Simulation summary

LiBaHS [P4/nmm, tetragonal]; r2SCAN meta-GGA; net magnetic moment: 0.0 μB/atom
HfSeS [P3m1, trigonal]; rev-vdW-DF2; net magnetic moment: 0.0 μB/atom
RhPt2Bi3 [P3m1, trigonal]; r²SCAN+D4; net magnetic moment: 0.0 μB/atom
ScTi2Nb3In2 [P4/mmm]; r²SCAN+rVV10 (remark: the magnetic order is undecided); net magnetic moment: 0.0 μB/atom